When fcc Au(111) deposited on orthorhombic ScAlO3(110) is calculated with r2SCAN+rVV10, the minimum distance across the interface d_min is 2.31 Å and the dipole potential step across the interface is 0.997 eV. We ran r2SCAN+rVV10 with HSE06 band edges on hexagonal CuAlO2(11-20)/cubic ZrO2(110) and found that its hole barrier from the film into the substrate is 1.63 eV and its electron barrier from the substrate into the film is 0.138 eV.